We ran r²SCAN+rVV10 with HSE06 band edges on a cubic InP(110)/cubic Ba2MgWO6(110) stack and found that its ΔE_v (InP relative to Ba2MgWO6) is 2.59 eV and its ΔE_c (InP relative to Ba2MgWO6) is -0.319 eV.

When amorphous SiO2/HfO2 with an oxide layer of 75% Ti and 25% U is calculated with r2SCAN meta-GGA (remark: a learned potential made the glass), the V_th shift is -0.180 V, the added stack thickness Δt is 2.88 Å and the per-cation energy referenced to the corresponding crystalline oxide is 0.248 eV.

We ran r²SCAN+rVV10 on Fd-3m SrPd2(100) on P42/nmc HfO2(001) (remark: this method failed a lab check: work of separation) and found that its interfacial work of separation is 1.24 J/m².

When fcc Au(110) deposited on β-KBiS2(10-14) is calculated with r²SCAN+rVV10, the shortest interatomic distance across the interface is 2.44 Å and the interface dipole (ID) is 1.87 eV.

When face-centered cubic Ag(110) deposited on orthorhombic Sr2PdO3(001) is calculated with r²SCAN+rVV10, the shortest interatomic distance across the interface is 2.28 Å and the interface dipole (ID) is 1.88 eV.

When a tetragonal Hf3Si2(100)/tetragonal Cu2CdSiTe4(110) stack is calculated with r²SCAN+rVV10 with HSE06 band edges (remark: this method failed a lab check: a barrier's change between two metals on one substrate), the Schottky barrier height for electrons is 0.650 eV and the Schottky barrier height for holes is 0.490 eV.

We ran r²SCAN+rVV10 on hexagonal Nb4AlC3(0001) deposited on cubic ZnS(110) (remark: this method failed a lab check: work of separation) and found that its interfacial work of separation is 2.31 J/m².

When GaAs0.3125Sb0.6875/GaAs0.5625Sb0.4375 on InP(001) is calculated with HSE06 + SOC, the ΔE_c (GaAs0.5625Sb0.4375 relative to GaAs0.3125Sb0.6875) is -0.174 eV, the ΔE_v (GaAs0.3125Sb0.6875 relative to GaAs0.5625Sb0.4375) is 0.213 eV, the calculated bandgap of GaAs0.3125Sb0.6875 is 0.652 eV and the calculated bandgap of GaAs0.5625Sb0.4375 is 0.690 eV.

When P63/mmc Hf(0001) on P-3m1 SrZn2As2(0001) is calculated with r²SCAN+rVV10 with HSE06 band edges (remark: this method failed a lab check: a barrier's change between two metals on one substrate), the Schottky barrier height for electrons is 0.369 eV and the Schottky barrier height for holes is 0.718 eV.

When tetragonal Hf5Te4(110) deposited on tetragonal InGaSb2(100) [zincblende (110)] is calculated with r²SCAN+rVV10, the shortest interatomic distance across the interface is 2.92 Å and the interface dipole (ID) is -0.829 eV.

We ran r²SCAN+rVV10 with HSE06 band edges on a tetragonal Nb3B2(110)/orthorhombic Bi2SiO5(110) stack (remark: this method failed a lab check: a barrier's change between two metals on one substrate) and found that its Schottky barrier height for electrons is 0.708 eV and its Schottky barrier height for holes is 3.03 eV.

We ran r²SCAN+rVV10 with HSE06 band edges on a tetragonal BaO2(001)/hexagonal PbI2(0001) stack and found that its ΔE_v (BaO2 relative to PbI2) is 0.754 eV and its ΔE_c (BaO2 relative to PbI2) is 2.41 eV.

We ran r²SCAN+rVV10 with HSE06 band edges on a rhombohedral B6P(01-12)/orthorhombic AlInN2(100) [wurtzite (11-20)] stack and found that its ΔE_v (B6P relative to AlInN2) is 0.974 eV and its ΔE_c (B6P relative to AlInN2) is 1.66 eV.

When Pm-3n V3Sn(100) on Cmcm InI(010) is calculated with r²SCAN+rVV10 (remark: this method failed a lab check: work of separation), the interfacial work of separation is 1.38 J/m².

When Mg2Ir5SiB2 (P4/mbm, No. 127) is calculated with r2SCAN meta-GGA, the W_adh with Cu(111) (DFT, r²SCAN) is 2.82 J/m² and the ratio of work of adhesion to work of cohesion for the interface with Cu(111) (DFT-r2SCAN) is 0.898.

When body-centered tetragonal In(101) deposited on hexagonal ScB2(10-11) is calculated with r²SCAN+rVV10, the interfacial work of separation is 1.74 J/m², the shortest interatomic distance across the interface is 2.35 Å and the contact potential difference is 0.122 eV.